Calculated properties

ωB97M-V/SMD//B3LYP-D4 run on first intermediate in the wet etching of silicon nitride by H₂F₃⁻(aq), modeled as Si-N bond breaking in the Si(NH₂)(OH)₂-NH₂ cluster, 3 further explicit waters, etchant at 1 mol/L, associative path; at this point: adduct finished: Si-N Wiberg bond order (bond to the leaving group) = 0.82, IAO-derived charge of the silicon center = 1.84 e, IAO charge on the leaving N = -1.05 e, Si-F Wiberg bond order (new bond) = 0.47
ωB97M-V/SMD//B3LYP-D4 run on the first intermediate in the aqueous cleavage of the Si-N bond of Si(NHSiH3)(NH2)2-NHSiH3 (a cluster model of silicon nitride) by HF with HCl, 3 further explicit waters, etchant at 1 mol/L, its parts already together, associative path; at this point: adduct finished: Si-N Wiberg bond order (bond to the leaving group) = 0.80, IAO-derived charge of the silicon center = 1.78 e, IAO charge on the leaving N = -1.17 e, Si-F Wiberg bond order (new bond) = 0.46
ωB97M-V/SMD//B3LYP-D4 run on intermediate 2 for HF₂⁻/NH₄⁺ cleavage of the Si–N bond in Si(CH₃)(NH₂)₂–NHSiH₃, a cluster model of SiCN, in water, 3 further explicit waters, etchant at 1 mol/L, its parts already together, associative path; at this point: adduct finished: Si-N Wiberg bond order (bond to the leaving group) = 0.82, IAO-derived charge of the silicon center = 1.72 e, IAO charge on the leaving N = -1.16 e, Si-F Wiberg bond order (new bond) = 0.47
ωB97M-V/SMD//B3LYP-D4 run on the fourth transition state in the aqueous cleavage of the Si-N bond of SiF3-NHSi(CH3)3 (a cluster model of SiCN) by acid hydrolysis with H3O⁺, 3 further explicit waters, etchant at 1 mol/L, associative path; at this point: Si-N breaks and H transfer finished: Si-N Wiberg bond order (bond to the leaving group) = 0.09, IAO-derived charge of the silicon center = 2.11 e, IAO charge on the leaving N = -1.01 e